We ran r2SCAN on ruthenium dioxide (RuO2) in P42/mnm (rutile-type structure, shear on (110) along [001], other stresses relaxed) (remark: run without spin, though a magnetic state lies lower at the highest stress) and found that its separation of the ruthenium–oxygen neighbours most extended by the load when sheared to 0% strain is 1.934 Å, its separation of the ruthenium–oxygen neighbours most extended by the load when sheared to 1.4% strain is 1.935 Å, its separation of the ruthenium–oxygen neighbours most extended by the load when sheared to 3.5% strain is 1.936 Å, its separation of the ruthenium–oxygen neighbours most extended by the load when sheared to 7% strain is 1.942 Å, its separation of the ruthenium–oxygen neighbours most extended by the load when sheared to 10.5% strain is 1.953 Å and its separation of the ruthenium–oxygen neighbours most extended by the load when sheared to 14% strain is 1.968 Å.